Computed values

r²SCAN+U+rVV10 run on CoMn2O6 [C2/m] (remark: without LO-TO splitting) finished: top zone-centre optical mode = 659 cm-1